{"compound": "trigonal TlSrAcBr₆", "space_group": "P3̄1c, No. 163", "method": "r²SCAN+rVV10", "formation energy from the elements [eV/atom]": -1.98}